Computed values

According to vdW-DF-cx, AuHgPb8 in C222 (-1.5% biaxial strain in the (010) plane) (remark: doubtful: it includes the strain energy of another functional's geometry) has a strain energy of -3.206 meV per atom. At the PET-OMAD-S+D3(BJ) (machine-learned potential) level, ordered AlTe₀.₂₅Se₀.₅S₀.₂₅ in P3m1, #156 (under +1.5% shear between [11̄00] and [0001]) shows a strain energy of 0.142 meV per atom and a τ of 0.151 GPa. According to r²SCAN, carbon (C) in Fd3̄m, #227 (+2% biaxial strain parallel to (001)) has a strain energy of 15.93 meV per atom and a mean in-plane normal stress in the tension-positive convention of 22.31 GPa. At the rev-vdW-DF2 level, SnPb₄SSe₄ in I4mm, #107 (+1% axial strain in the [100] direction) shows a strain energy of 0.413 meV per atom and a uniaxial tensile stress (negative in compression) of 0.481 GPa.